{"compound": "triclinic Ag8Mg3Ga4NbF28", "space_group": "P1", "method": "hybrid DFT (HSE06)", "calculated E_gap [eV]": 2.44}
{"compound": "orthorhombic LaRh2Sn4", "space_group": "Pnma", "method": "DFT (r2SCAN)", "calculated E_gap [eV]": 0.00}
{"compound": "monoclinic CsTeSe3", "space_group": "P2_1/c", "method": "r2SCAN+rVV10", "calculated E_gap [eV]": 0.90}
{"compound": "monoclinic AgSbSe3", "space_group": "C2/m", "method": "r2SCANh", "calculated E_gap [eV]": 0.00}
{"compound": "hexagonal SrZnOSe", "space_group": "P6_3mc", "method": "hybrid DFT (HSE06)", "calculated E_gap [eV]": 3.14}
{"compound": "orthorhombic AgMg2AlS4", "space_group": "Pmn2_1", "method": "hybrid DFT (HSE06)", "calculated E_gap [eV]": 3.83}
{"compound": "alacranite (As8S9)", "method": "hybrid DFT (HSE06)", "calculated E_gap [eV]": 2.40}
{"compound": "CsCl-type CoSi", "space_group": "Pm-3m", "method": "DFT (r2SCAN)", "calculated E_gap [eV]": 0.00}
{"compound": "tetragonal Al2BiSb", "space_group": "I-42d", "method": "HSE06+D3", "calculated E_gap [eV]": 1.51}
{"compound": "triclinic Cs2PbO2", "space_group": "P-1", "method": "r2SCAN+rVV10", "calculated E_gap [eV]": 2.09}
{"compound": "tetragonal Bi2InO4F", "space_group": "P4/mmm", "method": "hybrid DFT (HSE06)", "calculated E_gap [eV]": 2.49}
{"compound": "Ti3B2", "space_group": "P4/mbm", "method": "DFT (r2SCAN)", "calculated E_gap [eV]": 0.00}
{"compound": "hexagonal Sn6SiO8", "space_group": "P6_3mc", "method": "DFT (r2SCAN)", "calculated E_gap [eV]": 2.10}
{"compound": "LaCu3Cr4O12", "space_group": "Im-3", "method": "r2SCAN+U", "calculated E_gap [eV]": 0.65}
{"compound": "eta-phase Ti4Fe2O", "method": "hybrid DFT (HSE06)", "calculated E_gap [eV]": 0.00}
{"compound": "tetragonal AgInSiSe4", "space_group": "I-4", "method": "HSE06 with spin-orbit coupling", "calculated E_gap [eV]": 2.22}